rev-vdW-DF2 + harmonic transition-state theory run on hydrogen diffusion from below toward the Rh(100) surface, H loading 15.5 atoms/nm² (9 per cell), one atom—the most weakly bound—moving from its preferred site 2.15–4.3 Å deep to its preferred site ≤ 2.15 Å deep, rest of the layer on the surface, without tunneling (remark: not checked against measurements) finished: log10 of the rate coefficient in 1/s at 200 °C = 7.0, log10 of the rate coefficient in 1/s at 300 °C = 8.0, log10 of the rate coefficient in 1/s at 400 °C = 8.7
r²SCAN on r²SCAN+rVV10 geometries run on Si3N4(10-10) (β phase, NH2: 4.5 nm⁻², NH: 4.5 nm⁻²), O atom (in CHO2; bonded to C; accepting an H bond from N) of the adsorbed product of the step NH2* + HCOOH → O2CH* + NH3, surface concentration Γ = 0.76 nm⁻² (remark: the product may have lower forms) finished: ground-state QTAIM charge of O = -1.20 e
r²SCAN with HSE06 band edges run on rhombohedral BaTiO3 (space group R3m, rhombohedral), substitutional Ru impurity at the Ba site (remark: not converged with the cell's size; less sure for a partly filled d or f shell; the host's gap is unsure) finished: charge-state transition level (0/1−) referenced to the VBM = 3.21 eV, charge-state transition level (0/1−) under the CBM = 0.75 eV
PW6B95-D3(BJ)//ωB97X-D3(BJ) run on gaseous Ir((CH3)3CNH)Cl2 (remark: strong spin-orbit coupling is left out) finished: relative energy of the triplet state (singlet taken as zero) = 29.6 kJ/mol
r²SCAN+rVV10//rev-vdW-DF2 run on reaction Mo((CH3)3CN)2Cl2(g) + SiH4(g) → Mo(s) + 2 CH3C(CH2)CH3(g) + SiCl2(g) + 3 H2(g) + N2(g) (remark: this method missed its lab check, putting depositions too far uphill) finished: ΔEel for the reaction = 3.26 eV, ΔG at 200 °C with each gas at 1 bar = -0.68 eV, ΔG at 300 °C with each gas at 1 bar = -1.40 eV, ΔG at 400 °C with each gas at 1 bar = -2.11 eV
r²SCAN+rVV10 with HSE06 band edges + a polaron self-interaction correction run on Mg3CdTe4 (space group P-43m), Sc on Mg's site, an ordered alloy (remark: this method missed its lab check on levels) finished: no-phonon line energy for hole trapping by the defect in charge state 0 = 1.94 eV, relaxation energy for hole capture in charge state 0 = 0.24 eV, average phonon energy for hole capture in charge state 0 = 22 meV, HR factor S, lower limit (h⁺ capture, charge state 0) = 10.9, ΔEb (classical, nonradiative hole capture, q = 0) = 2.94 eV, full width at half maximum of the emission band at 300 K for hole capture at charge 0 = 0.27 eV
LAK on r²SCAN geometries run on amorphous In-Ga-Zn oxide (In:Ga:Zn = 1:2:1), Zn atom (bonded to 4 O; 2.57 Å from the defect) at an O vacancy holding two H (charge +2; as one H on metal and a hydroxyl; the missing O was bonded to 2 Ga and 1 Zn; nearest metals Ga at 1.6 Å, Zn at 2.7 Å, Ga at 2.8 Å, Ga at 2.8 Å and Ga at 3.1 Å) (remark: such values missed their lab check; a learned potential made the glass) finished: electric quadrupole interaction constant C_Q(⁶⁷Zn) = -22.3 MHz
r2SCAN run on amorphous Ga-Zn-O with Ga:Zn = 1:1, Ga atom (bonded to 4 O; 3.41 Å from the defect) at interstitial H (charge -1; as H on metal; nearest metals Ga at 1.6 Å, Ga at 2.5 Å, Zn at 2.7 Å, Ga at 2.8 Å and Zn at 3.0 Å) (remark: such values missed their lab check; a learned potential made the glass; usually not the lowest form at this charge; includes a lasting rearrangement of the glass) finished: gallium-71 quadrupolar coupling C_Q = 20.1 MHz, quadrupolar asymmetry = 0.31
r²SCAN with HSE06 band edges run on MgZnO2 (space group Pmc21, orthorhombic), substitutional Rh impurity at the Zn site, chemically ordered alloy finished: no-phonon line energy for hole trapping by the defect in charge state 0 = 2.14 eV, relaxation energy for hole capture in charge state 0 = 1.12 eV, ΔEb (classical, nonradiative hole capture, q = 0) = 0.23 eV
DD-PBE0 run on interstitial O in amorphous Ga-Zn oxide (Ga:Zn = 5:1), mean over sites, Fermi level at the conduction band minimum, against ½O2 (remark: a learned potential made the glass; not checked against measurements, and a related check on crystals missed) finished: formation energy in charge state 0 = 1.17 eV, formation energy in charge state -2 = -3.31 eV
HSE06 on r²SCAN geometries run on amorphous multicomponent oxide with In, Ga and Zn cations in a mole ratio of 5:1:3, O atom (bonded to 3 In and 1 Zn; 3.85 Å from the defect) at interstitial H (charge +1; as a hydroxyl; nearest metals Zn at 2.4 Å, Zn at 2.5 Å, Zn at 2.5 Å, In at 2.6 Å and In at 2.7 Å) (remark: such values missed their lab check; a learned potential made the glass; the structure isn't a minimum in HSE06; includes a lasting rearrangement of the glass) finished: NQCC C_Q for ¹⁷O = -2.94 MHz
r²SCAN+rVV10 run on otherwise clean Si(001)-2×1, with its top layer of Ge, reaction CH2* → CH* + H* (decomposition of an adsorbed fragment; the group's H moves to a surface Ge atom that is three or more bonds from its site) bridging neighbouring atoms of two dimers in one row (Ge and Ge), 2.36 nm² cell (remark: a state with two lone dangling bonds may have a lower, spin-polarized form; the surface rearranged as it relaxed) finished: change in the outward cell dipole on forming the adsorbed products, relative to the surface before the step = -0.01 e Å